Simulation summary

We ran G₀W₀@HSE06 on 3R-Lu2CCl2 (start: HSE06) and found that its minimum direct G0W0 band gap (HSE06 starting point) is 2.29 eV and its G0W0 offset of the lowest direct gap above the band gap (HSE06 starting point) is 0.12 eV. When RbNi3O6 (space group P6_3/mcm) is calculated with r2SCAN+rVV10, the ρ_calc is 4.42 g/cm^3, the ΔE vs. competing phases is -17 meV/atom and the cohesive energy of the solid is 4.49 eV per atom. When alpha-ZrNI (space group Pmmn) is calculated with r2SCAN+D3, the atomic volume is 24.3 Å3/atom. When BiB3S6 (space group P6_3/m) is calculated with HSE06+D3, the formation energy from the elements is -0.40 eV per atom.